DFT results

At the PBEsol level, ScBi2AlO6 [R3] shows an average electron effective mass of 0.96 m_e.
At the r²SCAN level, Al3AsSb2 [Imm2] shows an average electron effective mass of 0.38 m_e.